Simulation summary

Bi5SbSe4Te5 (Cm), +1.2% biaxial strain in the (001) plane by PBE+D3(BJ) (remark: doubtful: the gap is so narrow that the bands may be crossed or inverted) -> calculated band gap Eg 0.14 eV
Sn2GeTe3 (P-3m1), +1% biaxial strain in the (11-20) plane by DFT (r2SCAN) (remark: doubtful: the gap is so narrow that the bands may be crossed or inverted) -> calculated band gap Eg 0.11 eV